Calculated properties

Within GGA-PBEsol, an adsorbed Au monomer on compressively strained Cu(111) (3%, biaxial) (remark: not checked against measurements) is found to have a surface migration energy by the hopping mechanism, easiest direction of 0.040 eV.
Within r2SCAN+rVV10, a single Zn adatom on monolayer 1T-SnS2 (remark: this method missed its lab check on barriers; may depend on the cell and k-mesh) is found to have a surface migration energy by the hopping mechanism, easiest direction of 1.060 eV.